Calculated properties

Compound; Case; Theory; Remark; Result
reaction Rh(cod)(Cp)* → Rh(cyclo[CH2CH2CHCHCH2CHCHCH])(Cp)* + H* on Rh(111) precovered with 5.1 O per nm²; 1.57 nm² cell, cod: 1,5-cyclooctadiene; optB88-vdW//rev-vdW-DF2; the same calculation in rev-vdW-DF2 missed its lab check on clean surfaces' barriers; "Ea from the adsorbed reactant 0.60 eV; TS energy shift, covered minus clean surface, gas-referenced -0.18 eV"
elementary step NH2NH* → NHNH* + H* on O-covered Ru(0001) with 11.8 preadsorbed O atoms per nm²; slab cell with a surface area of 1.02 nm²; optB88-vdW//rev-vdW-DF2; the same calculation in rev-vdW-DF2 missed its lab check on clean surfaces' barriers; "Ea from the adsorbed reactant 1.69 eV; reverse activation energy relative to the separately adsorbed products 0.64 eV; TS energy shift, covered minus clean surface, gas-referenced 1.04 eV"
reaction Mo(PhEt)2* → Mo(cyclo[C(CHCH3)CHCHCHCHCH])(PhEt)* + H* on Mo(110) precovered with 1.1 PhEt per nm²; 1.75 nm² cell, PhEt: ethylbenzene; optB88-vdW//rev-vdW-DF2; the same calculation in rev-vdW-DF2 missed its lab check on clean surfaces' barriers; "Ea from the adsorbed reactant 0.28 eV; TS energy shift, covered minus clean surface, gas-referenced 0.14 eV"
CH2CHCCH* → CHCHCCH* + H* on the Si-terminated (10-11) surface of hexagonal MoSi2; -; optB88-vdW//rev-vdW-DF2; "the same calculation in rev-vdW-DF2 missed its lab check; a much lower path may exist"; "Ea from the adsorbed reactant 1.20 eV; TS energy vs. gas-phase reactant -2.19 eV"
the reaction CCHCHCC* → CHCHC* + C2* on Al/Sc-terminated Al3Sc(111); -; RPBE//rev-vdW-DF2; the surface itself rearranges; Ea from the adsorbed reactant 1.38 eV
reaction W((CH3)3CN)2(CH3NCH2)(N(CH3)2)* → W((CH3)3CN)2(N(CH3)2)* + CH3NCH2* on Si-terminated tetragonal WSi2(112); -; optB88-vdW//rev-vdW-DF2; "the same calculation in rev-vdW-DF2 missed its lab check; the barrier may be too low, as DFT didn't follow the whole path"; Ea from the adsorbed reactant 0.40 eV
scission of surface-bound Si(CH3)(CHCH2) into surface-bound SiCHCH2 and CH3 on Cu(111); -; rev-vdW-DF2; this method missed its lab check; Ea from the adsorbed reactant 1.22 eV
reaction C2* → 2 C* on Si-terminated HfSi(210) (axes b < c < a); -; optB88-vdW//rev-vdW-DF2; "the same calculation in rev-vdW-DF2 missed its lab check; the saddle has no imaginary mode on a rigid slab; the surface itself rearranges"; Ea from the adsorbed reactant 1.54 eV